Compound & Symmetry & Theory & CBM effective mass [mₑ] \\
\hline
cobalt sulfoantimonide & #198 & PBEsol & 6.34 \\